Crystal & Symmetry & Case & Functional & Result \\
\hline
FrYO₂ & P6₃/mmc, #194 & N-on-O substitution (N(O)), 1 in 16 & revM06 & calculated electronic gap between occupied and empty levels 3.783 eV; total magnetic moment per cell 1 Bohr magnetons; maximum local spin moment 0.559 Bohr magnetons \\
chalcopyrite zinc silicon phosphide & I4̄2d, #122 & Pt-on-Zn substitution (Pt(Zn)), 1 in 8 & DFT (PBEsol) & calculated electronic gap between occupied and empty levels 0.000 eV \\
cinnabar-type cadmium telluride & - & P-on-Cd substitution (P(Cd)), 1 in 12 & DFT (PBEsol) & calculated electronic gap between occupied and empty levels 0.000 eV \\
Cd2Hg3Se3Te2 & Cm & - & AM05 & calculated electronic gap between occupied and empty levels 0.000 eV \\